near-interface C interstitial in the nitrided SiO2/4H-SiC(11-20) stack, 0.1 Å into amorphous SiO2 from interface 2, bonded to 1 H + 1 N + 1 Si at charge +2 and to 1 O + 2 Si at charge -2 by r²SCAN (remark: one site in one model; shallow levels aren't counted; the defect moves or rebonds away from this site) => energetically favoured defect charge q throughout the energy gap of 4H-SiC 0.00 e